Crystal; System; Theory; Remark; Result
amorphous InGaZnO4 of low density (4.75 g/cm³); "Zn atom (neighbours O at 1.80, 1.88 and 2.09 Å; nearest metal Ga at 2.83 Å; 2.53 Å from the defect) at an O vacancy (charge +2; the missing O was bonded to 1 In and 2 Zn; nearest metals In at 2.3 Å, Zn at 2.5 Å, Zn at 2.8 Å, Ga at 3.2 Å and Ga at 3.4 Å)"; r2SCAN meta-GGA; "such values missed their lab check; a learned potential made the glass"; "quadrupole coupling C_Q of ⁶⁷Zn -48.8 MHz; field-gradient asymmetry η 0.73"
a-In–Ga–Zn–O with cation ratio In:Ga:Zn = 1:1:4; Zn atom (bonded to 4 O at 1.98 to 2.00 Å), melt-quench model no. 1, without defects; HSE06 on r2SCAN geometries; "such values missed their lab check; a learned potential made the glass; the sign means little, as η is near 1"; quadrupole coupling C_Q of ⁶⁷Zn -15.1 MHz
a-In–Ga–Zn–O with cation ratio In:Ga:Zn = 1:1:2; Zn atom (bonded to 4 O at 1.91 to 2.10 Å), melt-quench model no. 2, without defects; r2SCAN meta-GGA; "such values missed their lab check; a learned potential made the glass"; "quadrupole coupling C_Q of ⁶⁷Zn 37.1 MHz; field-gradient asymmetry η 0.81"
a-In–Ga–Zn–O with cation ratio In:Ga:Zn = 2:1:2; "Zn atom (bonded to 5 O; 2.69 Å from the defect) at interstitial H (charge -1; as a hydroxyl; nearest metals Ga at 2.4 Å, Zn at 2.4 Å, Zn at 2.6 Å, Zn at 2.7 Å and Zn at 2.9 Å)"; HSE06 on r2SCAN geometries; "such values missed their lab check; a learned potential made the glass; metals trap two of the electrons, and in HSE06 such forms are almost never as stable as charge +1; includes a lasting rearrangement of the glass"; quadrupole coupling C_Q of ⁶⁷Zn -20.3 MHz
amorphous In-Ga-Zn oxide (In:Ga:Zn = 5:1:6); "Zn atom (bonded to 4 O; 2.42 Å from the defect) at an O vacancy holding two H (charge 0; as two H on metals; the missing O was bonded to 3 In; nearest metals In at 2.0 Å, In at 2.4 Å, In at 2.5 Å, In at 2.6 Å and In at 3.1 Å)"; LAK on r2SCAN geometries; "such values missed their lab check; a learned potential made the glass; includes a lasting rearrangement of the glass"; quadrupole coupling C_Q of ⁶⁷Zn 24.1 MHz
amorphous In-Ga-Zn oxide (In:Ga:Zn = 3:1:2); Zn atom (bonded to 4 O at 1.96 to 2.02 Å), defect-free, quenched sample 5; r2SCAN with semicore states; "such values missed their lab check; a learned potential made the glass"; quadrupole coupling C_Q of ⁶⁷Zn 33.4 MHz
amorphous ternary oxide containing indium and zinc in a mole ratio of 1 to 1; "Zn atom (bonded to 5 O; 2.11 Å from the defect) at an O vacancy (charge +2; the missing O was bonded to 3 In and 1 Zn; nearest metals Zn at 2.1 Å, In at 2.2 Å, In at 2.5 Å, In at 2.7 Å and Zn at 3.4 Å)"; HSE06 on r2SCAN geometries; "such values missed their lab check; a learned potential made the glass"; quadrupole coupling C_Q of ⁶⁷Zn -22.0 MHz
amorphous ternary oxide containing indium and zinc in a mole ratio of 1 to 3; "Zn atom (bonded to 4 O; 2.58 Å from the defect) at an O vacancy (charge +2; the missing O was bonded to 2 In and 2 Zn; nearest metals In at 2.1 Å, Zn at 2.6 Å, Zn at 2.6 Å, In at 2.7 Å and Zn at 3.2 Å)"; r2SCAN meta-GGA; "such values missed their lab check; a learned potential made the glass; includes a lasting rearrangement of the glass"; "quadrupole coupling C_Q of ⁶⁷Zn -21.4 MHz; field-gradient asymmetry η 0.41"
amorphous ternary oxide containing gallium and zinc in a mole ratio of 1 to 5; Zn atom (bonded to 4 O at 1.91 to 2.05 Å), melt-quench model no. 1, without defects; HSE06 on r2SCAN geometries; "such values missed their lab check; a learned potential made the glass; the sign means little, as η is near 1"; quadrupole coupling C_Q of ⁶⁷Zn 23.5 MHz
amorphous In-Ga-Zn oxide (In:Ga:Zn = 2:1:3); "Zn atom (bonded to 4 O; 3.50 Å from the defect) at interstitial H (charge -1; as H on metal; nearest metals Zn at 1.7 Å, In at 2.0 Å, Zn at 3.0 Å, In at 3.0 Å and Zn at 3.5 Å)"; r2SCAN meta-GGA; "such values missed their lab check; a learned potential made the glass; usually not the lowest form at this charge"; "quadrupole coupling C_Q of ⁶⁷Zn -25.3 MHz; field-gradient asymmetry η 0.76"
a-In–Ga–Zn–O with cation ratio In:Ga:Zn = 1:3:2; "Zn atom (bonded to 4 O; 3.83 Å from the defect) at an O vacancy (charge 0; the missing O was bonded to 1 In, 1 Ga and 2 Zn; nearest metals Ga at 1.4 Å, Zn at 1.4 Å, In at 2.5 Å, Zn at 2.7 Å and Zn at 3.4 Å)"; r2SCAN meta-GGA; "such values missed their lab check; a learned potential made the glass"; "quadrupole coupling C_Q of ⁶⁷Zn 9.1 MHz; field-gradient asymmetry η 0.42"
amorphous In-Zn oxide (In:Zn = 2:1); "Zn atom (bonded to 5 O; 2.79 Å from the defect) at interstitial H (charge -1; as a hydroxyl; nearest metals In at 2.6 Å, Zn at 2.7 Å, In at 2.7 Å, In at 2.7 Å and Zn at 2.8 Å)"; r2SCAN meta-GGA; "such values missed their lab check; a learned potential made the glass; it may ionize in a larger cell; metals trap two of the electrons, and in HSE06 such forms are almost never as stable as charge +1"; "quadrupole coupling C_Q of ⁶⁷Zn 4.5 MHz; field-gradient asymmetry η 0.73"
amorphous ternary oxide containing gallium and zinc in a mole ratio of 1 to 2; "Zn atom (bonded to 4 O; 3.73 Å from the defect) at interstitial H (charge -1; as a hydroxyl; nearest metals Ga at 2.3 Å, Zn at 2.3 Å, Zn at 2.4 Å, Zn at 2.6 Å and Zn at 2.7 Å)"; LAK on r2SCAN geometries; "such values missed their lab check; a learned potential made the glass; metals trap two of the electrons, and in HSE06 such forms are almost never as stable as charge +1; includes a lasting rearrangement of the glass"; quadrupole coupling C_Q of ⁶⁷Zn -18.0 MHz
a-In–Ga–Zn–O with cation ratio In:Ga:Zn = 1:3:6; "Zn atom (bonded to 4 O; 3.43 Å from the defect) at an O vacancy holding two H (charge +2; as one H on metal and a hydroxyl; the missing O was bonded to 1 Ga and 3 Zn; nearest metals Ga at 1.7 Å, Zn at 2.0 Å, Zn at 2.1 Å, Zn at 2.4 Å and Ga at 3.3 Å)"; HSE06 on r2SCAN geometries; "such values missed their lab check; a learned potential made the glass; includes a lasting rearrangement of the glass"; quadrupole coupling C_Q of ⁶⁷Zn 18.8 MHz
amorphous In-Ga-Zn oxide (In:Ga:Zn = 5:1:3); Zn atom (bonded to 4 O at 1.86 to 2.32 Å), defect-free, quenched sample 1; HSE06 on r2SCAN geometries; "such values missed their lab check; a learned potential made the glass; the sign means little, as η is near 1"; quadrupole coupling C_Q of ⁶⁷Zn -43.8 MHz